Relaxed structures from a DFT study of interstitial O near the interface of SiO2 on Si0.75Ge0.25(001) strained to Si

They can include metastable forms and reference structures, such as a clean host or a free molecule. Learned potentials proposed many of the starting structures, and made any amorphous part.

A periodic cell (Ge20H6O70Si113, charge +2), relaxed in HSE06:
209
Lattice="10.8886 0 0 0 10.8886 0 0.5327 0.1803 30.2467" pbc="T T T"
O 2.828 8.191 0.198
O 8.334 2.715 0.288
Si 1.671 7.099 0.619
Si 1.284 1.238 0.714
Si 4.398 4.123 0.665
Si 3.941 9.317 0.659
Si 7.253 1.573 0.773
Si 7.46 7.362 0.776
Si 9.145 9.089 0.754
Si 9.459 3.769 0.868
Si 2.819 5.419 1.878
Si 2.826 0.025 1.999
Si 8.327 5.515 1.987
Si 0.098 8.198 1.979
Si 5.591 8.192 1.953
Si 5.681 2.764 2.068
Si 8.296 10.842 2.094
Si 0.069 2.584 2.186
Si 4.218 1.395 3.326
Si 1.508 4.06 3.317
Si 4.209 6.776 3.263
Si 1.473 9.54 3.349
Si 7.002 4.143 3.395
Si 9.707 6.8 3.374
Si 6.861 9.545 3.399
Si 9.616 1.268 3.509
Si 2.883 2.755 4.708
Ge 5.537 5.443 4.739
Si 2.876 8.164 4.659
Si 8.306 8.185 4.698
Si 8.317 2.747 4.772
Ge 0.147 5.399 4.753
Ge 0.123 10.81 4.839
Ge 5.515 10.902 4.784
Ge 1.522 1.387 6.128
Si 4.197 4.072 6.14
Ge 1.541 6.82 6.117
Ge 6.95 6.838 6.116
Si 4.166 9.489 6.125
Ge 6.937 1.401 6.158
Si 9.667 4.051 6.159
Si 9.613 9.467 6.177
Si 11.018 2.719 7.537
Si 5.552 2.75 7.53
Si 2.877 5.437 7.526
Si 8.304 5.427 7.485
Si 11.01 8.146 7.513
Si 5.557 8.182 7.51
Si 2.85 10.862 7.503
Si 8.298 10.878 7.529
Si 4.186 1.365 8.83
Si 9.645 6.785 8.838
Si 9.647 1.36 8.882
Si 1.523 4.054 8.861
Si 6.953 4.087 8.854
Si 4.214 6.82 8.88
Si 1.493 9.505 8.85
Si 6.932 9.52 8.866
Si 2.884 2.713 10.232
Si 8.301 2.751 10.235
Ge 10.999 5.402 10.216
Si 2.868 8.197 10.238
Si 8.315 8.157 10.196
Ge 5.519 10.885 10.224
Ge 5.574 5.422 10.264
Ge 11.017 10.857 10.256
Ge 6.892 1.407 11.611
Si 4.219 4.027 11.647
Si 9.669 4.047 11.638
Ge 1.518 6.781 11.598
Ge 6.972 6.834 11.647
Si 9.644 9.462 11.605
Ge 1.552 1.348 11.653
Si 4.169 9.557 11.658
Si 8.259 10.853 12.876
Si 11.041 2.708 12.992
Si 2.865 5.382 12.976
Si 8.341 5.429 13.008
Si 11.02 8.129 12.98
Si 5.555 8.222 12.976
Si 5.512 2.705 13.108
Si 2.872 10.887 13.126
Si 9.63 1.276 14.185
Si 7.021 4.035 14.335
Si 4.177 6.845 14.254
Si 6.9 9.61 14.308
Si 1.538 4.027 14.361
Si 9.714 6.764 14.368
Si 1.484 9.434 14.372
Si 4.168 1.38 14.583
Si 8.41 2.654 15.62
Ge 5.615 5.505 15.603
Si 8.457 8.367 15.561
Si 10.92 10.793 15.568
Ge 11.091 5.404 15.754
Si 2.874 8.114 15.752
Si 2.95 2.932 15.936
Ge 5.648 10.921 15.906
O 1.03 0.953 16.323
Ge 6.684 7.351 16.591
Si 10.026 3.671 16.957
Si 7.324 1.258 17.126
Si 4.098 4.56 17.078
Si 1.758 6.568 17.116
Si 4.353 9.315 17.135
Si 9.428 9.854 17.08
Si 0.745 2.051 17.489
O 2.255 2.663 17.457
O 2.98 5.612 17.644
O 8.353 10.964 17.628
H 3.481 10.136 18.045
O 4.93 3.97 18.326
H 9.471 4.115 18.251
O 6.895 2.208 18.381
O 0.942 7.136 18.4
O 9.994 9.043 18.363
O 6.864 7.362 18.688
O 11.118 1.259 18.794
Si 5.538 8.393 18.992
Si 6.279 3.534 19.081
O 7.33 4.792 19.065
O 9.327 6.615 19.14
Si 10.528 7.727 19.141
Si 7.819 6.244 19.572
O 6.027 9.774 19.677
O 4.686 7.526 20.041
Si 10.9 1.27 20.402
O 5.866 3.189 20.581
O 10.97 8.165 20.619
O 9.322 1.236 20.814
O 0.703 2.626 20.899
O 4.684 0.858 20.982
O 0.668 10.784 20.969
O 7.652 6.419 21.147
Si 5.641 10.463 21.117
O 3.281 3.044 21.211
Si 4.734 2.415 21.446
Si 4.494 7.755 21.65
Si 10.893 9.447 21.611
O 1.576 4.994 21.697
O 7.024 10.975 21.733
Si 1.806 3.373 21.809
Si 8.601 0.295 21.937
O 2.973 7.344 21.943
O 9.317 9.735 21.862
O 4.865 9.307 21.953
O 5.492 6.806 22.476
Si 6.974 6.188 22.616
Si 2.265 6.082 22.677
O 5.224 2.569 22.973
O 6.952 4.615 22.979
O 0.746 9.124 22.987
O 1.582 2.788 23.288
O 8.805 0.952 23.383
O 3.432 5.257 23.424
O 7.753 7.019 23.741
O 1.237 6.671 23.762
Si 6.181 3.502 23.887
H 1.986 3.198 24.057
Si 0.655 8.105 24.236
O 7.183 2.539 24.693
O 10.026 7.873 24.654
Si 8.078 1.197 24.8
O 5.288 4.314 24.957
Si 3.886 5.101 24.958
Si 8.617 7.271 25.085
O 7.173 10.784 25.181
O 1.459 8.724 25.466
O 2.704 4.184 25.578
O 4.03 6.548 25.638
O 8.779 5.844 25.837
O 9.259 1.445 25.864
O 5.425 8.815 25.978
O 7.943 8.379 26.051
Si 6.853 9.564 26.209
H 2.885 10.673 26.198
O 0.722 2.678 26.43
Si 4.525 7.665 26.701
Si 2.173 9.492 26.693
Si 1.987 3.567 26.883
Si 10.13 2.242 26.951
O 9.359 3.628 27.307
Si 8.964 5.201 27.309
O 3.238 8.421 27.324
O 3.071 2.643 27.635
O 5.24 4.187 27.704
O 6.869 10.221 27.689
O 1.574 4.804 27.82
O 5.382 6.861 27.825
O 1.069 9.968 27.78
O 5.332 1.488 28.022
O 7.569 5.364 28.094
O 10.14 6.052 28.052
O 10.348 1.202 28.18
Si 4.523 2.855 28.296
Si 5.994 5.467 28.374
Si 6.119 0.276 28.756
Si 0.574 5.544 28.836
Si 11.017 10.757 28.823
O 9.911 9.729 29.428
O 1.402 6.735 29.543
H 7.71 7.306 29.591
O 5.085 10.241 29.591
O 7.205 0.97 29.722
O 4.373 3.152 29.884
O 10.96 4.462 29.918
H 2.351 2.343 29.965
O 5.759 5.379 29.984
O 0.957 0.291 30.146

A periodic cell (Ge20H6O70Si113, charge -2), relaxed in HSE06:
209
Lattice="10.8886 0 0 0 10.8886 0 0.5327 0.1803 30.2467" pbc="T T T"
O 2.827 8.21 0.18
O 8.319 2.734 0.282
Si 1.681 7.111 0.632
Si 1.276 1.264 0.708
Si 4.395 4.107 0.65
Si 3.943 9.332 0.662
Si 7.251 1.579 0.782
Si 7.456 7.385 0.789
Si 9.158 9.094 0.765
Si 9.431 3.782 0.91
Si 2.824 5.422 1.862
Si 2.817 0.046 1.985
Si 8.306 5.535 2.002
Si 0.101 8.202 1.986
Si 5.584 8.215 1.959
Si 5.667 2.763 2.062
Si 8.298 10.855 2.088
Si 0.049 2.588 2.195
Si 4.2 1.414 3.334
Si 1.497 4.078 3.313
Si 4.199 6.793 3.264
Si 6.973 4.16 3.402
Si 9.693 6.82 3.388
Si 1.461 9.565 3.352
Si 6.853 9.573 3.404
Si 9.6 1.279 3.528
Si 2.864 8.189 4.65
Si 2.868 2.782 4.706
Ge 5.517 5.465 4.742
Si 8.293 8.214 4.7
Ge 5.503 0.04 4.785
Si 8.297 2.773 4.768
Ge 0.136 5.422 4.754
Ge 0.113 10.832 4.845
Ge 1.501 1.426 6.135
Ge 1.522 6.859 6.122
Ge 6.929 6.872 6.118
Si 4.141 9.522 6.128
Ge 6.915 1.441 6.17
Si 4.17 4.106 6.151
Si 9.643 4.083 6.161
Si 9.59 9.501 6.189
Si 5.532 2.796 7.535
Si 10.995 2.758 7.536
Si 2.854 5.478 7.53
Si 8.284 5.467 7.482
Si 5.533 8.221 7.503
Si 10.987 8.183 7.517
Si 2.83 10.905 7.501
Si 8.279 10.92 7.534
Si 4.158 1.419 8.833
Si 9.615 6.828 8.843
Si 9.619 1.414 8.896
Si 1.485 4.107 8.868
Si 6.93 4.141 8.867
Si 4.191 6.872 8.881
Si 1.461 9.558 8.854
Si 6.896 9.567 8.863
Si 2.855 2.775 10.232
Si 8.278 2.809 10.248
Ge 10.961 5.447 10.225
Si 8.278 8.207 10.189
Si 2.839 8.252 10.228
Ge 5.493 10.943 10.218
Ge 5.554 5.488 10.271
Ge 10.986 10.911 10.267
Ge 6.853 1.473 11.615
Si 4.183 4.101 11.649
Ge 1.476 6.85 11.59
Si 9.586 9.526 11.605
Ge 1.519 1.421 11.665
Si 9.629 4.115 11.676
Ge 6.946 6.902 11.674
Si 4.129 9.627 11.65
Si 8.196 10.905 12.887
Si 11.015 2.773 13.021
Si 2.841 5.479 12.971
Si 10.958 8.178 12.956
Si 5.515 8.318 12.967
Si 5.488 2.785 13.095
Si 8.309 5.495 13.054
Si 2.837 10.957 13.133
Si 9.569 1.338 14.193
Si 4.143 6.95 14.244
Si 1.414 9.49 14.332
Si 6.842 9.682 14.342
Si 1.52 4.132 14.374
Si 6.904 4.162 14.378
Si 9.626 6.916 14.407
Si 4.155 1.466 14.578
Si 8.338 2.74 15.6
Ge 5.679 5.795 15.592
Si 8.206 8.332 15.628
Si 10.832 10.8 15.561
Ge 11.047 5.52 15.75
Si 2.872 8.265 15.71
Si 2.989 3.056 15.936
Ge 5.554 10.964 15.943
O 0.958 0.978 16.281
Si 9.984 3.749 16.914
Si 4.209 4.713 17.011
Si 9.318 9.806 17.038
Si 7.294 1.312 17.122
Si 1.8 6.667 17.054
Ge 7.226 6.82 17.106
Si 4.302 9.357 17.222
Si 0.717 2.111 17.411
O 2.23 2.709 17.4
O 8.357 0.144 17.604
O 2.989 5.668 17.576
H 3.33 10.245 17.956
H 9.447 4.143 18.232
O 5.063 4.161 18.288
O 9.908 8.99 18.34
O 6.934 2.301 18.39
O 1.021 7.25 18.361
O 11.154 1.327 18.762
Si 5.966 8.16 18.772
Si 6.331 3.625 19.127
Si 10.594 7.753 19.14
O 7.417 4.795 19.43
O 9.591 6.507 19.401
O 6.063 9.761 19.373
O 4.744 7.445 19.686
O 7.218 7.567 19.834
Si 8.08 6.215 19.95
Si 10.906 1.339 20.346
O 5.761 3.135 20.555
O 11.126 8.311 20.572
O 9.329 1.262 20.747
Si 5.728 10.328 20.837
O 4.709 0.708 20.88
O 0.642 2.711 20.887
O 0.719 10.915 21.008
O 3.235 2.83 21.283
Si 4.713 7.591 21.286
Si 4.726 2.242 21.393
O 7.061 10.917 21.537
O 1.717 4.983 21.601
O 8.238 5.981 21.57
Si 10.971 9.542 21.585
O 5.083 9.118 21.718
Si 8.596 0.299 21.831
Si 1.798 3.362 21.787
O 3.189 7.263 21.757
O 9.395 9.787 21.867
O 5.681 6.565 22.097
Si 2.418 6.097 22.53
Si 7.073 5.994 22.67
O 5.237 2.355 22.938
O 0.78 9.196 23.003
O 6.88 4.469 23.186
O 8.703 0.993 23.291
O 1.467 2.891 23.298
O 3.512 5.257 23.385
O 1.368 6.718 23.593
Si 6.073 3.304 23.936
O 7.505 6.921 23.938
H 1.828 3.366 24.048
Si 0.636 8.051 24.122
O 9.982 7.703 24.41
Si 8.084 1.137 24.757
O 7.064 2.381 24.816
Si 3.861 5.046 24.923
O 5.083 4.015 25.005
Si 8.616 7.189 25.063
O 7.305 10.659 25.178
O 1.289 8.563 25.503
O 2.552 4.329 25.565
O 4.175 6.469 25.607
O 9.314 1.446 25.766
O 8.871 5.777 25.831
O 5.535 8.749 26.002
H 2.793 10.539 26.009
O 8.087 8.318 26.117
Si 6.967 9.486 26.236
O 0.743 2.665 26.452
Si 2.125 9.381 26.612
Si 4.59 7.61 26.67
Si 10.141 2.203 26.911
Si 1.998 3.579 26.875
O 3.257 8.357 27.208
O 9.364 3.574 27.32
Si 9.015 5.161 27.308
O 3.163 2.66 27.502
O 5.354 4.161 27.692
O 6.929 10.195 27.698
O 1.117 9.921 27.768
O 1.628 4.727 27.935
O 5.399 6.834 27.851
O 5.362 1.458 28.002
O 10.204 6.006 28.032
O 10.34 1.124 28.108
O 7.631 5.386 28.098
Si 4.58 2.848 28.247
Si 6.053 5.453 28.386
Si 6.153 0.254 28.749
Si 11.046 10.72 28.796
Si 0.605 5.525 28.88
O 9.95 9.701 29.423
O 1.418 6.748 29.541
H 7.709 7.336 29.601
O 5.107 10.226 29.573
O 7.221 0.973 29.714
O 4.372 3.162 29.824
H 2.337 2.389 29.969
O 10.949 4.49 29.973
O 5.801 5.352 29.986
O 0.987 0.32 30.087

A periodic cell (Ge20H6O69Si113), relaxed in r2SCAN:
208
Lattice="10.8886 0 0 0 10.8886 0 0.5327 0.1803 30.2467" pbc="T T T"
O 8.326 2.751 0.25
O 2.825 8.235 0.165
Si 4.386 4.098 0.646
Si 1.682 7.132 0.615
Si 3.946 9.353 0.642
Si 1.282 1.262 0.688
Si 9.15 9.093 0.743
Si 7.259 1.594 0.756
Si 7.443 7.393 0.751
Si 9.444 3.794 0.882
Si 2.81 5.428 1.841
Si 5.58 8.226 1.937
Si 2.834 0.074 1.974
Si 8.305 5.55 1.968
Si 0.096 8.219 1.971
Si 5.674 2.773 2.052
Si 8.298 10.867 2.064
Si 0.046 2.592 2.174
Si 4.188 6.806 3.241
Si 4.203 1.437 3.329
Si 1.48 4.093 3.295
Si 1.454 9.595 3.329
Si 6.971 4.186 3.381
Si 9.681 6.838 3.369
Si 6.843 9.593 3.381
Si 9.592 1.293 3.51
Si 2.85 8.209 4.625
Si 2.856 2.805 4.692
Si 8.289 2.793 4.747
Ge 0.12 5.44 4.734
Ge 5.508 5.487 4.723
Si 8.278 8.236 4.685
Ge 5.5 0.057 4.769
Ge 0.105 10.853 4.829
Ge 1.485 1.452 6.119
Ge 6.901 1.467 6.146
Si 4.156 4.135 6.132
Si 9.626 4.108 6.143
Ge 1.502 6.884 6.093
Ge 6.904 6.903 6.103
Si 4.127 9.546 6.101
Si 9.576 9.528 6.17
Si 8.259 0.062 7.513
Si 5.515 2.818 7.512
Si 10.977 2.785 7.52
Si 2.831 5.51 7.507
Si 8.261 5.497 7.46
Si 10.97 8.206 7.494
Si 5.507 8.253 7.493
Si 2.814 10.927 7.476
Si 4.141 1.439 8.811
Si 1.464 4.141 8.849
Si 6.903 4.175 8.841
Si 9.593 6.856 8.823
Si 1.443 9.584 8.831
Si 9.594 1.445 8.878
Si 4.153 6.906 8.872
Si 6.871 9.608 8.85
Ge 5.47 0.092 10.217
Si 2.836 2.799 10.199
Si 8.25 2.851 10.225
Ge 5.524 5.523 10.241
Ge 10.933 5.476 10.207
Si 8.254 8.241 10.165
Si 2.794 8.279 10.234
Ge 10.969 10.938 10.232
Ge 1.485 1.459 11.624
Ge 6.818 1.542 11.605
Si 4.152 4.141 11.61
Ge 1.409 6.885 11.601
Ge 6.91 6.941 11.639
Si 9.566 9.563 11.57
Si 4.102 9.656 11.638
Si 9.598 4.153 11.658
Si 8.201 0.089 12.828
Si 2.788 5.484 12.936
Si 10.989 2.805 12.99
Si 8.269 5.545 13.025
Si 10.875 8.209 12.98
Si 5.492 8.341 12.957
Si 2.798 0.116 13.092
Si 5.457 2.873 13.094
Si 9.56 1.377 14.176
Si 4.112 6.925 14.201
Si 1.365 9.544 14.292
Si 6.857 9.759 14.26
Si 1.473 4.151 14.361
Si 6.915 4.227 14.4
Si 4.088 1.548 14.522
Si 9.542 6.918 14.454
Si 8.349 2.784 15.592
Si 2.778 8.242 15.619
Si 10.808 10.838 15.559
Ge 5.576 5.764 15.658
Si 8.15 8.429 15.667
Ge 5.582 0.232 15.803
Ge 11.007 5.521 15.751
Si 2.918 3.074 15.939
O 0.951 0.988 16.302
Si 4.47 9.303 16.81
Ge 6.276 7.702 16.9
Si 9.985 3.747 16.955
Si 1.73 6.695 17.043
Si 7.275 1.38 17.089
Si 4.098 4.709 17.069
Si 9.293 9.884 17.075
O 2.205 2.714 17.435
Si 0.697 2.096 17.459
O 8.3 0.202 17.616
O 2.921 5.724 17.616
H 4.025 9.595 18.201
H 9.42 4.162 18.256
O 0.931 7.319 18.314
O 6.849 2.333 18.35
O 4.918 4.146 18.356
O 9.852 9.104 18.412
O 11.115 1.272 18.775
Si 6.258 3.648 19.104
Si 10.519 7.801 19.128
O 7.339 4.866 19.231
O 9.415 6.608 19.244
Si 6.376 7.863 19.232
O 6.428 9.473 19.661
Si 7.951 6.255 19.884
O 4.95 7.33 19.87
Si 10.904 1.246 20.375
O 5.819 3.179 20.577
O 11.056 8.205 20.598
O 4.893 0.682 20.76
O 9.326 1.166 20.789
O 0.679 2.598 20.918
Si 5.829 10.259 20.974
O 0.722 10.799 20.984
O 3.288 2.715 21.224
Si 4.805 2.201 21.368
O 8.122 6.044 21.491
Si 4.663 7.571 21.451
O 1.744 4.869 21.608
Si 10.982 9.445 21.624
Si 1.863 3.245 21.795
O 3.127 7.2 21.758
O 4.982 9.133 21.794
O 7.089 10.847 21.785
O 9.413 9.705 21.944
Si 8.653 0.243 21.952
O 5.658 6.613 22.286
Si 2.402 5.996 22.557
Si 7.074 5.979 22.727
O 5.296 2.299 22.916
O 0.848 9.092 23
O 6.922 4.431 23.155
O 1.6 2.756 23.308
O 8.852 0.976 23.372
O 3.55 5.201 23.374
O 1.354 6.607 23.62
Si 6.12 3.259 23.93
O 7.585 6.893 23.952
H 1.924 3.249 24.068
Si 0.682 7.977 24.16
O 10.023 7.682 24.458
Si 8.144 1.102 24.813
O 7.119 2.347 24.805
Si 3.901 5.011 24.927
O 5.131 3.981 24.987
Si 8.663 7.155 25.118
O 7.353 10.612 25.163
O 1.369 8.501 25.511
O 2.588 4.292 25.551
O 4.208 6.445 25.593
O 9.323 1.404 25.869
O 8.888 5.724 25.851
O 5.566 8.725 25.966
H 2.824 10.516 26.01
O 8.114 8.279 26.16
Si 6.995 9.456 26.242
O 0.75 2.672 26.442
Si 2.17 9.358 26.627
Si 4.626 7.593 26.662
Si 2.011 3.575 26.876
Si 10.176 2.197 26.974
O 3.305 8.342 27.227
Si 9.03 5.14 27.348
O 9.391 3.559 27.385
O 3.163 2.644 27.508
O 5.338 4.17 27.683
O 6.943 10.183 27.692
O 5.445 6.837 27.843
O 1.143 9.896 27.765
O 1.649 4.753 27.906
O 5.386 1.464 27.961
O 10.209 6.022 28.044
O 7.642 5.357 28.129
O 10.422 1.144 28.18
Si 4.587 2.839 28.239
Si 6.061 5.445 28.393
Si 6.164 0.26 28.727
Si 11.089 10.693 28.814
Si 0.628 5.543 28.868
O 9.957 9.688 29.402
O 1.431 6.78 29.515
O 5.102 10.244 29.549
H 7.687 7.361 29.561
O 7.234 0.982 29.69
O 4.386 3.134 29.824
H 2.282 2.378 29.906
O 10.99 4.494 29.964
O 5.79 5.353 29.991
O 1.034 0.24 30.128
